DFT results

compound, case, method, DOS within ~0.2 eV of EF [states/eV per atom]
alpha-SnO, "ε_biax = -3.6% in the (001) plane, all other strains zero", LAK, 0.069